When W2TiSnS8 (C2/m) is calculated with GGA-PBEsol, the cell volume per atom is 19.9 Å3/atom.

When the pyrite-type IrO<sub>2</sub>(001) surface (9.7 Å thick film) is calculated with r²SCAN, the electron work function is 5.52 eV.

We ran GGA-PBE on ordered Li<sub>2</sub>Se<sub>0.75</sub>S<sub>0.25</sub> (No. 221) and found that its static ε<sub>r</sub> is 8.2.

When gallium replacing tin (Ga<sub>Sn</sub>) (site 2 of 4) in ordered Sn<sub>0.3125</sub>Ge<sub>0.0625</sub>Si<sub>0.625</sub> (No. 3) (1 of 10 replaced) is calculated with GGA-PBEsol, the substitution energy E<sub>sub</sub> is 0.01 eV.

When S substituting for Br in CdI2-type MgBr2 (P-3m1) (under -0.5% of biaxial strain in the (0001) plane, 1 in 18) is calculated with PBE+D3(BJ), the total spin magnetic moment of the cell is 0.999 Bohr magnetons and the maximum atom-resolved spin moment is 0.447 Bohr magnetons.

We ran GGA-PBEsol on the (0001) surface of Ba3GaN3 (P63/m) (11.4 Å film) and found that its surface formation energy is 0.41 J m-2.

We ran GGA-PBE on a neutral native oxygen interstitial (O<sub>i</sub>) in AlTaN<sub>2</sub>O (No. 9) (vs. pure elements, 40 atoms/cell) and found that its formation enthalpy is -0.21 eV.

When the Ag(0001) surface (No. 166) (7.3 Å thick film) is calculated with GGA-PBE (remark: doubtful: the k-mesh, or the interpolation on it, may be too coarse), the electron work function is 4.60 eV. In the lab, Ag (Fm-3m) shows a work function of 4.46 eV.

When Ge substituting for Si (next to 4 Si and 4 Zr) in ZrSi2 (Cmcm) (25% Ge) is calculated with GGA-PBEsol, the N(E) within ~0.4 eV of E<sub>F</sub> is 0.262 states/eV per atom.

When RuPdZnPb (No. 99) is calculated with GGA-PBEsol, the lattice constant a is 3.226 angstrom, the lattice parameter c is 6.168 angstrom, the mass per unit volume is 12.42 g cm⁻³, the average nearest-neighbour interatomic distance is 2.703 angstrom and the separation of the closest pair of atoms is 2.676 angstrom.

We ran GGA-PBEsol on Cs<sub>2</sub>AgAlCl<sub>6</sub> (No. 225) and found that its lattice constant a is 10.10 angstrom.

We ran GGA-PBE on CoIr (No. 12) and found that its N(E) within ~0.4 eV of E<sub>F</sub> is 1.284 states/eV per atom, its spin polarisation of the electronic states near the Fermi level is -6.06 %, its maximum atom-resolved spin moment is 1.484 Bohr magnetons, its intraband plasma frequency ω<sub>p</sub> (isotropic average) is 5.511 eV, its direction-averaged ρλ is 5.919 10⁻¹⁶ Ω m² and its ΔE<sub>mix</sub> vs. P63/mmc Co and P63/mmc Ir is -32.91 meV/atom.

We ran GGA-PBE on the VTaC<sub>2</sub>(110) surface (No. 123) (4.3 Å thick film) and found that its surface formation energy is 1.57 J m-2.

We ran GGA-PBEsol on the (001) surface of MgTa2O6 (P42/mnm) (9.2 Å film) and found that its electron affinity χ is 4.99 eV.

When the neutral oxygen vacancy (V<sub>O</sub>) (next to 1 O, 2 Si and 1 Sn) in SnGeSi<sub>2</sub>O<sub>8</sub> (No. 65) (vs. pure elements, 24 atoms/cell) is calculated with LDA (remark: doubtful: it includes the strain energy of another functional's geometry), the formation enthalpy is 4.35 eV.

When neutral niobium on the hafnium site (Nb<sub>Hf</sub>) in HfNb<sub>2</sub>CN<sub>2</sub> (No. 164) (24-atom simulation cell) is calculated with GGA-PBEsol, the mean outward NN displacement Δr around the defect is 0.034 angstrom and the maximum displacement of a host atom from its unrelaxed position is 0.082 angstrom.